DFT results

isolated Cu adatom on Cu(100) with 0.25 ML of Ti substituted into the surface layer; RPBE (remark: the same calculation in r2SCAN+rVV10 missed its lab check on metal adatoms; the added element's arrangement is assumed); adatom adsorption energy, E_ads = E(slab+atom) − E(slab) − E(atom) -2.743 eV
lone Pd ad-atom on Mo(110); RPBE (remark: the same calculation in r2SCAN+rVV10 missed its lab check on metal adatoms); adatom adsorption energy, E_ads = E(slab+atom) − E(slab) − E(atom) -3.770 eV
isolated Ru adatom on Ru(0001) with 0.25 ML of In substituted into the surface layer; r2SCAN+rVV10 (remark: this method missed its lab check on metal adatoms; the slab's magnetism may be an artefact; the added element's arrangement is assumed); adatom adsorption energy, E_ads = E(slab+atom) − E(slab) − E(atom) -5.018 eV
isolated Ru adatom on W(110) under 3% biaxial tensile strain; PBEsol (remark: the same calculation in r2SCAN+rVV10 missed its lab check on metal adatoms); adatom adsorption energy, E_ads = E(slab+atom) − E(slab) − E(atom) -7.696 eV
isolated Mo adatom on Co(0001) whose top layer contains Ti at a fraction of 1/4; r2SCAN+rVV10 (remark: this method missed its lab check on metal adatoms; the added element's arrangement is assumed); adatom adsorption energy, E_ads = E(slab+atom) − E(slab) − E(atom) -4.171 eV
a single Mo adatom on Rh(111) under 3% of biaxial tension; RPBE (remark: the same calculation in r2SCAN+rVV10 missed its lab check on metal adatoms); adatom adsorption energy, E_ads = E(slab+atom) − E(slab) − E(atom) -4.661 eV